First-principles data

* MgCp2 adsorbed on β-Si3N4(0001) with 6.0 F and 6.0 NH per nm², molecular adsorbate, areal density 0.67 nm⁻²: r2SCAN+rVV10 (remark: not checked against measurements) adsorption energy (negative if bound) -0.53 eV
* Sc-doped, O-deficient tetragonal Hf0.5Zr0.5O2 (P42/nmc) with Sc on 6.25% of cation sites and compensating vacancies on 1.56% of O sites, film constrained in plane to the (001) net of the polar phase, biaxially strained by 0%, own lowest-energy orientation, alloy modeled by one Hf15Zr15Sc2O63 SQS: r2SCAN+rVV10 (remark: this method missed its lab check) energy relative to the polar Pca21 film 40.4 meV per formula unit
* gaseous MoHF⁻, sextet, anion of: fluorohydridomolybdenum: B2GP-PLYP-D3(BJ)//ωB97X-D3(BJ) electronic energy of the quartet relative to the sextet 0.60 eV
* process e⁻ + TiF(OH) → TiF + OH⁻ (dissociative attachment, gas phase): PBE0-D3(BJ)//ωB97X-D3(BJ) (remark: not checked against measurements) thermochemical threshold energy at 0 K 3.50 eV
* Nb (Im-3m), cobalt diffusion by exchange with a vacancy, Nb-site substitutional–vacancy pair, vacancy also on the Nb site: optB86b-vdW on r2SCAN geometries magnetic moment of Co (in the lowest state) 0.0 μB
* reaction MoCp(CO)2(NO)* → Mo(CO)2(NO)* + (Cp)* on Mo(110) precovered with 1.7 (Cp) per nm², cell cross-section 1.75 nm^2: harmonic transition-state theory on RPBE//rev-vdW-DF2 (remark: the barrier may be too high, as the path starts above the reactants' lowest state; may be too fast, as any rise to the separated fragments isn't counted) log10 of the reaction probability per collision from the gas (300 °C, if the layer doesn't block it) -6.1
* bare (111)-oriented iridium surface, N atom (in C4H10NSi; bonded to 2 C and Si) of reacted SiH3(NEt2) (split into C4H10NSi (on Ir) and 3 × H (on Ir)), adsorbed at an areal density of 0.98/nm²: r2SCAN on r2SCAN+rVV10 geometries (remark: other products may be lower) Bader charge of N (ground state) -1.58 e, Bader charge of N (with the core hole, counting its charge) -1.35 e, adsorbate's gain of Bader electrons with the core hole (which overstates the charge transfer) 0.74
* decomposition of adsorbed Co(CO)3(NO) to adsorbed Co(CO)3 and adsorbed NO on Al/Co-terminated CoAl(110): rev-vdW-DF2 (remark: this method missed its lab check; the program warned about an electronic state; no saddle was found on the path) energy of the proposed path's top above the adsorbed reactant 0.12 eV, energy of the proposed path's top relative to the gas-phase reactant -2.73 eV
* hexafluoroacetylacetone (enol) adsorbed on amorphous SiO2 with 4.1 OH per nm², molecular adsorbate, areal density 0.69 nm⁻²: r2SCAN+rVV10 (remark: this method missed its lab check; one small patch, and a learned potential made the glass; the surface is metastable, as it has a lower form) adsorption energy (negative if bound) -0.92 eV
* N_O in low-density a-InGaZnO4 (4.75 g/cm³), original O-site coordination: 1 Ga + 2 In at 1.83, 2.10 and 2.21 Å, respectively: HSE06 (relaxed in HSE06) (remark: a learned potential made the glass; not checked against measurements, and a related check on crystals missed; the RPA puts such levels lower in energy; one site in one model) transition level below conduction band (+1/-1) 1.14 eV
* amorphous oxide with a metal composition of In:Ga:Zn = 1:2:1, O atom (bonded to 2 In, 1 Ga and 1 Zn; 2.95 Å from the defect) at interstitial H (charge -1; as H on metal; nearest metals Zn at 1.7 Å, Ga at 1.9 Å, Zn at 2.6 Å, Ga at 2.9 Å and In at 3.0 Å): HSE06 on r2SCAN geometries (remark: such values missed their lab check; a learned potential made the glass; usually not the lowest form at this charge; includes a lasting rearrangement of the glass) quadrupole coupling C_Q of ¹⁷O 3.04 MHz
* hydrogen-terminated GaN(0001) surface, reaction Mg(C5H5)2(g) + H* → MgC5H5* + C5H6(g) (exchange with a surface group; the molecule's C atom bonds to the surface group's H atom, and the rest of the molecule stays on the surface) at a surface Ga atom, 0.75 ML H coverage, 1.05 nm² surface cell: ωB97M-V//r2SCAN+rVV10 (remark: not checked against measurements; other bonds change too) adsorption energy before reaction (negative if bound) -1.16 eV, reaction energy (from the separated reactants to the separated products) 0.98 eV, reaction energy (from the separated reactants to the adsorbed products, before desorption) 0.09 eV, desorption energy of the gaseous product 0.89 eV
* 4L WS2 (AbA/BcB/CaC/AbA), site order: bottom to top, uppercase = anion: optB86b-vdW (remark: not checked against measurements) mean electrostatic potential at layer 2's atoms minus layer 1's (from the bottom) -49.6 mV, mean electrostatic potential at layer 3's atoms minus layer 2's (from the bottom) -57.9 mV, mean electrostatic potential at layer 4's atoms minus layer 3's (from the bottom) -64.4 mV
* free-standing (100) slab of antipolar orthorhombic (Pbca) Hf0.5Zr0.5O2 with 3 cation layers, Miller indices referred to a 10.0 × 5.2 × 5.1 Å cell, alternating Hf and Zr planes, clean surface: r2SCAN+rVV10 (remark: not checked against measurements; it may have no barrier to the lower form; only metastable) polar displacement of the cations relative to the anions in the film's middle (in-plane magnitude) 0.095 Å, polar displacement of the cations relative to the anions in the film's middle (out-of-plane magnitude) 0.017 Å
* fluorinated monoclinic ZrO2(-111), with 18.0 F per nm², etch step *ZrF4 + HCl(g) → *ZrF4-Cl + H (on 1 O) (HCl splitting its H-Cl bond), at a site with one Zr that starts bonded to O at 1.97, O at 1.99, O at 2.24, F at 2.02, F at 2.07, F at 2.16 and F at 2.36 Å, 1.33 nm² cell: r2SCAN+rVV10 (remark: the surface is metastable, as it has a lower form) zero-point correction to the adsorption energy before reaction 0.06 eV
* amorphous Si2N2O with NH2, OH and NH surface densities of 1.7, 3.4 and 3.4 nm⁻², respectively, etch step (*NH)2(*O)Si(OH) + HF(g) → (*NH)(*O)SiF(OH) + *NH2 (HF breaking the Si-N back bond, with a neighbouring group of the surface as the proton's relay), reacting Si: initial d(Si-O) = 1.62, 1.66 Å, d(Si-N) = 1.70, 1.73 Å, 1.70 Å bond broken, 1.18 nm² supercell: r2SCAN+rVV10 (remark: one patch of a glass that a learned potential made; one site of one small amorphous model; the surface is metastable, as it has a lower form) zero-point correction to the activation barrier (from the adsorbed state) -0.03 eV, zero-point correction to the transition-state energy (relative to the separated reactants) 0.04 eV, zero-point correction to the adsorption energy before reaction 0.07 eV